compound  symmetry  method  remark  directional harmonic mean hole mass ⟨1/mh*⟩⁻¹ [m_e]
Ba4Zr2SnPbO12  I4/mmm  PBE  doubtful  1.266